## orthorhombic SrHfO3 [No. 62]
revTPSS results
heat of formation: -3.4 eV per atom
measured: formation enthalpy = -426.26 kcal/mol (298 K)

## alpha-GeSe [Pnma]
r²SCAN+rVV10 results
ε∞: 12.8

## hexagonal W5B21 [No. 176]
vdW-DF3-opt2 results
remark: in the model cell's axes, which needn't be the real crystal's
elastic stiffness constant C11: 613 GPa
elastic stiffness constant C12: 113 GPa
elastic stiffness constant C13: 151 GPa
elastic stiffness constant C33: 534 GPa
elastic stiffness constant C44: 260 GPa
elastic stiffness constant C66: 250 GPa

## CeCu2Si2 [I4/mmm]
PBE+D3 results
K0: 128 GPa
measured: bulk modulus = 120 GPa